Simulation summary

[DFT-r2SCAN] YAgIn5 (P4/mmm), Cu substituting for Ag, 1 in 4: density of electronic states g(E) within roughly 0.4 eV on either side of the Fermi level = 0.392 states/eV per atom
[DFT-r2SCAN] Ca₄Cu intermetallic (Cc), silver on the copper site, on 1 of 6 sublattice sites: density of electronic states g(E) within roughly 0.4 eV on either side of the Fermi level = 0.874 states/eV per atom
[r2SCANh] Eu₂SiS₄ (P2₁/m), lutetium on the europium site (site 2 of 2), x_Lu = 12.5% (remark: doubtful): total spin magnetic moment of the cell = 49 Bohr magnetons, largest local spin magnetic moment μ_spin = 6.613 Bohr magnetons
[r2SCAN+rVV10] MgNi2Cu3 (R-3m): volume = 11.7 Å³/atom
[DFT-HSE06] SrPdZnGa2 (I-4m2), neutral Zn-on-Pd antisite, 25-atom cell: density of electronic states g(E) within roughly 0.4 eV on either side of the Fermi level = 0.380 states/eV per atom
[DFT-HSE06] Ba₃Pd₂Cu₂ intermetallic (C2/m), (010)-oriented surface, 6.6 Å thick film: density of electronic states g(E) within roughly 0.2 eV on either side of the Fermi level = 0.545 states/eV per atom
[r2SCAN+SOC] magnesium lanthanum germanide (Mg₆La₂Ge₃) (P6̄2m), (101̄0)-oriented surface, 7.1 Å thick film (remark: doubtful): density of electronic states g(E) within roughly 0.2 eV on either side of the Fermi level = 0.362 states/eV per atom
[DFT-r2SCAN] Ti₆TaCo₅ intermetallic (Immm), (001)-oriented surface, 6.3 Å thick film (remark: doubtful): net magnetic moment μ = 0.07 μ_B/atom
[PBEsol+DMFT] AlB2-type NbB₂ (P6/mmm): max. long-lived d moment (PM state) = 0.088 Bohr magnetons, max. instantaneous d moment = 1.678 Bohr magnetons
[DFT-r2SCAN] TiAgAl2 (P4mm): cell length a = 2.974 angstrom, cell length c = 7.353 angstrom, ρ_calc = 5.355 g/cm3, mean nearest-neighbor separation = 2.722 angstrom, minimum nearest-neighbour distance = 2.720 angstrom
[DFT-PBEsol] V3Co13 (Amm2), neutral Co-on-V antisite (next to 10 Co and 2 V), 32-atom cell, V-rich (remark: doubtful): ΔE_f = 0.27 eV
[DFT-HSE06] cobalt vanadium sulfide (CoVS₃) (P2₁/m), (100)-oriented surface, 5.8 Å thick film: density of electronic states g(E) within roughly 0.2 eV on either side of the Fermi level = 0.447 states/eV per atom